Computed values

At the r2SCAN meta-GGA level, an O atom (bonded to 1 In, 1 Ga and 1 Zn; 3.18 Å from the defect) at an O vacancy (charge 0; the missing O was bonded to 1 Ga and 2 Zn; nearest metals Ga at 1.4 Å, Zn at 1.6 Å, Zn at 2.4 Å, Zn at 3.2 Å and In at 3.5 Å) in low-density amorphous InGaZnO₄ (5.24 g/cm³) (remark: not checked against measurements; a learned potential made the glass; with the core hole its sign may differ) shows an O 1s BE shift (initial state only) vs. mean O BE of the defect-free film of -0.60 eV and an O 1s BE shift (initial state only, same atom, defective minus pristine) of -0.04 eV. At the RPBE//rev-vdW-DF2 level, H–I bond scission in HI* to give H* and I* on CsCl-structured RuSi(110) with mixed Ru/Si termination (remark: not checked against measurements) shows a surface reaction energy ΔE, each adsorbate in its own cell of -1.16 eV. According to HSE06 hybrid DFT, Ti on Hf's site next to interstitial F in monoclinic HfO2 in P21/c (in its lowest form at each charge) (remark: the pair may not be bound; not checked against measurements) has a (3-/2-) charge transition level above the VBM of 5.42 eV, a pressure coefficient of ε(-2/-3) − EV of 33 meV/GPa and a pressure coefficient of EC − ε(-2/-3) of -32 meV/GPa. According to LAK on r2SCAN geometries, a Ga atom (bonded to 5 O; to 4 O without the defect; 3.64 Å from the defect) at an O vacancy (charge 0; the missing O was bonded to 2 In and 1 Ga; nearest metals Ga at 1.6 Å, In at 1.7 Å, In at 2.2 Å, Zn at 2.7 Å and Ga at 2.7 Å) in amorphous oxide with a metal composition of In:Ga:Zn = 1:3:2 (remark: such values missed their lab check; a learned potential made the glass) has a gallium-71 quadrupolar coupling C_Q of 25.8 MHz. According to harmonic transition-state theory on rev-vdW-DF2, the reaction Cu(hfac)2* → Cu(hfac)* + hfac* on Al-terminated θ-CuAl2(001) precovered with 2.7 CH3 per nm² (1.83 nm² cell, hfac: hexafluoroacetylacetonate) (remark: this method missed its lab check on clean surfaces' barriers; the saddle has no imaginary mode on a rigid slab; the surface itself rearranges; may be too fast, as any rise to the separated fragments isn't counted) has a log10(reaction probability per collision from the gas) at 300 °C, site blocking by the layer ignored of 0.0. At the transition-state theory on r2SCAN+rVV10 level, bis(cyclopentadienyl)ruthenium adsorbed on a full inhibitor layer of acetylacetone (enol) (bound by Hacac → C5H7O2* + ½ H2; 2.5 per nm²) on Ru(0001) (clean surface) (1.57 nm² cell) (remark: not checked against measurements; with estimated vibrations) shows an Arrhenius parameter Ea of molecular desorption at 250 °C of 0.71 eV, a log10(ν_des / s⁻¹) for desorption of the intact molecule at 250 °C of 16.3, a log10 of the molecular desorption rate constant in s⁻¹ at 150 °C of 7.8, a log10 of the molecular desorption rate constant in s⁻¹ at 250 °C of 9.5 and a log10 of the molecular desorption rate constant in s⁻¹ at 350 °C of 10.5. At the LDA on r2SCAN geometries level, [0001](01-10) slip in hexagonal niobium silicide (NbSi₂) in P6₂22, No. 180 (between atomic planes 0.66 Å apart) (remark: not checked against measurements) shows an unstable stacking fault energy γ_usf with relaxation only normal to the slip plane of 3263 mJ/m². According to r2SCAN meta-GGA, Al on Ga's site at the prismatic stacking fault on (11-20) in GaN in P63mc (with a shift of 1/2[1-101], charge 0) (remark: not checked against measurements) has a ΔE_seg (site adjacent to the fault plane, nearest position, negative = segregation favored) of 0.019 eV and a minimum segregation energy among sites near the fault, negative if attractive of -0.055 eV. At the PBE0-D3(BJ)/SMD//B3LYP-D4 with no outer waters level, the aqueous conversion of [MnF(H2O)5]⁺ (octahedral, sextet) to [MnF(H2O)4]⁺ (trigonal bipyramidal, sextet) (balanced by liquid water) (remark: not checked against measurements) shows a ΔG⦵ at 25 °C of 6.0 kJ/mol. According to LAK, N on O's site in a stack of amorphous SiO₂ between Pt(111) electrodes (1.3 Å from the electrode's outer plane at interface 1, at a site bonded to 2 Pt + 1 Si, 9.9×10¹³ per cm²) (remark: one site in one model; run without spin; not checked against measurements) has a defect formation energy at the electrode Fermi level, referenced to N₂ and O₂ molecules of 1.99 eV. At the HSE06 hybrid DFT level, a Si dangling bond (backed by three O) near the interface of SiO2 on Si(111) (model 2) (1.2 Å into the amorphous SiO2 from interface 1) (remark: one site in one model; this method missed its lab check) shows an ε(+1/0) − E_VBM, Si of 0.28 eV, an energy from the +1/0 defect level up to the conduction band minimum of silicon of 0.85 eV, an ε(+1/0) − E_VBM, a-SiO₂ of 4.05 eV and an energy from the +1/0 transition level up to the amorphous SiO₂ CBM of 3.42 eV. According to r2SCAN meta-GGA, vacancy-mediated migration of tungsten in cubic Ni-Al compound NiAl in Pm-3m, No. 221 (on Ni's site, paired with a vacancy of Ni) (remark: not checked against measurements; an upper bound; activation energies built on it missed their lab check) has a 3D migration barrier of 2.79 eV and an energy of the highest solute–vacancy exchange transition state above the lowest-energy solute–vacancy pair of 2.76 eV.